Computed values

Q: What does HSE give for interstitial N in α-quartz SiO2 (P3221) (charge 0, spin 1/2, about C1 symmetry, nucleus: O with 1 N at 1.31 Å, part of the defect and with the most spin)?
A: The smallest-magnitude principal value of the ¹⁷O hyperfine tensor is 54.4 MHz, the ¹⁷O HFC principal value A_ii (second largest in magnitude) is 57.4 MHz, the ¹⁷O HFC principal value A_ii (greatest in magnitude) is -243 MHz and the core contribution to the ¹⁷O Fermi contact term is 82.6 MHz.